Calculated properties

Within PBE, Ga2AlAs3 (P3m1) is found to have a volume of 24 Å³ per atom.

Within PBE, TaNb5Mo6Al4 (C2) (+1.2% biaxial strain in the (001) plane) is found to have an energy relative to the unstrained cell of 5.273 meV/atom and a mean in-plane stress, positive in tension of 4.535 GPa.